{"compound": "Bi2O2Te", "space_group": "I4/mmm", "system": "In substituting for Bi, 1 in 10", "method": "HSE06 hybrid DFT", "substitutional energy [eV]": -0.19}
{"compound": "ordered Sc₀.₅In₀.₅N(010) surface", "space_group": "No. 26", "system": "slab thickness = 6.1 Å", "method": "HISS", "electron affinity [eV]": 3.38}